| Crystal | Space group | System | Theory | Mean atomic volume [A^3/atom] |
|---|---|---|---|---|
| RuCo<sub>3</sub>Si<sub>4</sub> | R3 | - | CHGNet 0.3.0 (machine-learned potential) | 11.4 |
| Ga2AlP2As | P3m1 | - | SCAN | 21.3 |
| Ti<sub>2</sub>CN | P4/mmm | +1% uniaxial strain parallel to [100] | PET-OMat-S (machine-learned potential) | 9.9 |
| Ag<sub>6</sub>SiMoO<sub>8</sub> | R3 | +2.25% (10-10) biaxial strain | DFT-PBE | 16.0 |